At the MACE-MPA-0+D3(BJ) (machine-learned potential) level, CdInAlO4 (R3m, #160) ((11-20) plane strained biaxially by +0.8%) shows a volume of 13 Å³/atom.
According to rSCAN, ZrTiGe2Si2 (F222, #22) ((001) plane strained biaxially by +1.5%) has a density of states within about 0.2 eV of the Fermi level of 0.333 states/eV per atom.
At the PW91 level, Li4AsH (I4_1/a, #88) shows a mean electron mass of 0.32 m_e.
At the optB88-vdW level, PtS2 (P6_3/mmc, #194) shows an energy of formation of 0.0 eV/atom. In experiments on PtS2 (P-3m1), the formation enthalpy is -108.8 kJ/mol, or -0.3759 eV/atom.
According to PBE, ordered InSb0.75As0.25 (P3m1, #156) has a volume of 35 Å³/atom.
According to PET-MAD-S 1.6 (machine-learned potential), BaAl4 (I4/mmm, #139) ((001) plane strained biaxially by +1.5%) has a lowest optical phonon at the zone centre (negative if imaginary) of 96.07 cm⁻¹.
At the PBEsol level, WMoIr2Co4 (Amm2, #38) (+3.6% [001]/[100] shear strain) shows a net moment of 0.2 μB/atom.
At the r2SCAN+rVV10 level, PdTa2P3F3 (Cm, #8) shows an energy of formation of -1.3 eV/atom.
According to PET-MAD-S 1.6 (machine-learned potential), double perovskite LiSr2ReO6 (Fm-3m, #225) has a volume of 12 Å³/atom.
At the PBE+D3(BJ) level, TiSSe (P3m1, #156) (keeping the HfSSe lattice) shows a bulk modulus of 14 GPa.
According to PBEsol, HfSn3O8 (P-42m, #111) (external pressure of 4 GPa) has a hole mass (harmonic mean over directions) of 1.308 m_e.
According to PBEsol, Zr4CrC2N3 (I4/mmm) has a density of states within about 0.2 eV of the Fermi level of 0.293 states/eV per atom, a spin polarisation near the Fermi level of 13.94 % and a largest spin moment on one atom of 2.577 μB.